DFT results

At the detailed balance with unit sticking on r²SCAN+rVV10//rev-vdW-DF2 level, adsorbed HCN on the Si-terminated (011) facet of PtSi (axes chosen so that b < a < c) (remark: the same calculation in rev-vdW-DF2 missed its lab check on binding energies) shows a log10 k_des (s⁻¹) at 200 °C of 2.5, a log10 k_des (s⁻¹) at 300 °C of 5.0 and a log10 k_des (s⁻¹) at 400 °C of 6.7.